Mn9Pt2B8 (No. 119)
functional: r²SCAN
modulus of rigidity (G): 147 GPa
elastic modulus: 363 GPa

WTe3O12 (P-1)
functional: r2SCANh
magnetic moment: 0.0 μ_B/atom

Ti4CrC5 (No. 87)
functional: r²SCAN
ΔE_f: -0.7 eV/atom

Ta2W9As (No. 129)
functional: GGA-PBEsol
modulus of rigidity (G): 142 GPa
elastic modulus: 362 GPa

Mg2SeS (P-6m2), (11-24) surface
functional: r2SCAN+rVV10
valence band maximum below the vacuum level: 5.3 eV

K3Fe2Co10As36 (No. 1)
functional: r²SCAN
remark: the magnetic order is undecided
maximum local magnetic moment: 0.12 μB
magnetization: 0.01 T
spin polarization ratio at the Fermi energy (absolute value): 52 %
ferromagnetic stabilization energy relative to the lowest competing magnetic order: 1 meV per magnetic atom

MgGeP2 (I-42d)
functional: r²SCAN
mean atomic volume: 22 Å³ per atom

Hf11N12 (No. 164)
functional: r²SCAN
mass density: 13.10 g cm⁻³
E_compound − E_competing phases: 88 meV atom⁻¹
cohesive energy: 7.36 eV/atom
density of states at the Fermi energy: 0.23 per eV per atom

BiSbTeSe2 (No. 160)
functional: r2SCAN+rVV10
computed electronic band gap: 0.6 eV
measured: BiSbTeSe2 (phase not stated): band gap = 0.3 eV (single crystal, approximate, bulk gap of topological insulator)

CsZnIn2As3 (No. 131)
functional: r2SCAN+rVV10
B_0: 49 GPa

TiW2Au (P4/nmm), (001) surface, sites: 2
functional: RPA, on RPBE's structures
RPA adsorption energy of CO: -0.29 eV

NaBiTiO4 (No. 57)
functional: HSE06
computed smallest direct gap: 3.98 eV

PbHg2Sc3Hf3N5 (P3m1)
functional: GGA-PBEsol
mass density: 10.80 g cm⁻³
E_compound − E_competing phases: 60 meV atom⁻¹
density of states at the Fermi energy: 0.36 per eV per atom

BaCuAl3Si3O12 (No. 147)
functional: r²SCAN
mass density: 3.30 g cm⁻³
E_compound − E_competing phases: 63 meV atom⁻¹
cohesive energy: 6.22 eV/atom

K2Li3GaSe4(1 2 3) surface (No. 72)
functional: r²SCAN
surface energy σ: 0.3 J/m²

LiTi2O4 spinel(1 0 0) surface
functional: r²SCAN
surface energy σ: 1.1 J/m²

Ta11Se2S3 (C2/m)
functional: r2SCAN+rVV10
ΔE_f: -0.5 eV/atom

LaRhAsO(0 0 1) surface (No. 129)
functional: RPBE
DFT-RPBE adsorption energy E_ads of H: -0.56 eV

CaCu7O12 (Im-3), (110) surface, slab: large
functional: RPBE
remark: relaxed again to a volume 8% larger than its try's
ΔE_OH* (RPBE): 0.98 eV
ΔE_OOH* (RPBE): 4.08 eV
RPBE adsorption energy difference (OH minus OOH): -3.1 eV

ScSiTe3 (No. 148)
functional: r2SCAN+rVV10
B_0: 26 GPa

Ti5N6 (No. 36)
functional: r²SCAN
elongation of the Wulff polyhedron: 1.01
flatness of the equilibrium crystal shape: 1.04
fraction of the Wulff shape covered by the predominant {hkl} family: 33 %
Wulff-shape surface energy Σγ_hkl A_hkl/ΣA_hkl: 1.79 J/m²
energy of formation for a particle 5 nanometres in size: -1.551 eV/atom
sphericity of the Wulff shape: 0.95

InGa3Sb4 (No. 31)
functional: r2SCAN+rVV10
B_0: 53 GPa

CsAgHfTe3 (No. 11)
functional: r2SCAN+rVV10
computed smallest direct gap: 0.49 eV

KVO3 (No. 57)
functional: derived from HSE06, and from the study of self-trapping (r2SCAN, with the carrier's self-interaction removed), with any spin-orbit correction
computed E_g (incl. any SOC shift) − STH level depth: 2.98 eV

NaLi10Ca4NbSi4S20 (C2), (001) surface
functional: r2SCAN+rVV10
remark: a learned potential puts a cut that couldn't be used 0.07 J/m² lower
E_vac − E_CBM (semilocal DFT): 4.97 eV
IE (semilocal DFT): 6.71 eV

Ti3Ge(1 1 2) surface (No. 139)
functional: r²SCAN
work function φ: 4.1 eV

epsilon-Bi2O3 (No. 56)
functional: GGA-PBEsol
magnetic moment: 0.0 μ_B/atom

ZrP2(2 0 -3) surface (No. 12)
functional: r²SCAN
work function φ: 4.1 eV

VNiB (No. 62)
functional: r²SCAN
modulus of rigidity (G): 179 GPa
elastic modulus: 443 GPa

Li21Pd16H21 (No. 139)
functional: r²SCAN
mean atomic volume: 10 Å³ per atom

WO3 (No. 62)
functional: DD-RSH-CAM with spin-orbit coupling
computed electronic band gap: 3.5 eV
measured: WO3 (phase not stated): band gap = 2.6 eV (direct)

Ti2TaAu3C2 (No. 166)
functional: r²SCAN
mass density: 12.98 g cm⁻³
E_compound − E_competing phases: -7 meV atom⁻¹
cohesive energy: 6.00 eV/atom
density of states at the Fermi energy: 0.31 per eV per atom